{"formula": "freestanding (010)-oriented monoclinic Hf₀.₅Zr₀.₅O₂ (P21/c) thin film with a thickness of 6 cation layers", "case": "Hf and Zr in alternate planes, with 2 HF taken up on each face per 27 Å² cell", "xc": "PBEsol on r²SCAN+rVV10 geometries", "remark": "not checked against measurements", "surface energy γ (mean of both faces, relative to the crystal and free HF at 0 K) [J m-2]": -0.86, "relative energy ΔE taking the bulk m-phase (P21/c) and isolated HF at 0 K as zero [meV per cation]": -237.8, "average adsorption energy E_ads per HF molecule, referenced to the clean slab (negative if favourable) [eV]": -1.871}
{"formula": "unsupported (101) nanosheet comprising 5 cationic layers of t-HfO₂ (P42/nmc)", "case": "indexed on a 3.6 × 3.6 × 5.2 Å cell, with 1 HCl taken up on each face per 45 Å² cell", "xc": "one-shot HSE06 on r²SCAN+rVV10 orbitals and geometries", "remark": "not checked against measurements", "surface energy γ (mean of both faces, relative to the crystal and free HCl at 0 K) [J m-2]": 0.49, "relative energy ΔE taking the bulk m-phase (P21/c) and isolated HCl at 0 K as zero [meV per cation]": 293.5, "parent bulk phase energy with the monoclinic (P21/c) bulk set to zero [meV per cation]": 155.5, "average adsorption energy E_ads per HCl molecule, referenced to the clean slab (negative if favourable) [eV]": -1.976}
{"formula": "Pca2_1 ZrO₂ (100) slab in vacuum (6 cation layers)", "case": "polar axis c, at +3% biaxial strain, bare", "xc": "r²SCAN on r²SCAN+rVV10 geometries", "remark": "not checked against measurements; it may have no barrier to the lower form; only metastable", "surface energy γ (mean of both faces, relative to the equally strained crystal) [J m-2]": 1.64, "ΔE vs. unstrained bulk m-phase (P21/c) [meV per cation]": 585.6, "magnitude of the vacuum potential step across the slab [eV]": 0.16}
{"formula": "freestanding (101)-oriented rutile TiO₂ (P42/mnm) film 6 cation layers thick", "case": "2×1 cell, with 7 H2O taken up on each face per 50 Å² cell", "xc": "one-shot HSE06 on r²SCAN+rVV10 orbitals and geometries", "remark": "the same calculation in r2SCAN+rVV10 missed its lab check", "surface energy γ (mean of both faces, relative to the crystal and free H2O at 0 K) [J m-2]": -0.67, "average adsorption energy E_ads per H₂O molecule, referenced to the clean slab (negative if favourable) [eV]": -0.789}